Simulation summary

Calculations on TiMoGe₂ (No. 44) with vdW-DF-cx (remark: doubtful: it includes the strain energy of another functional's geometry) yield an enthalpy of formation of -0.22 eV/atom.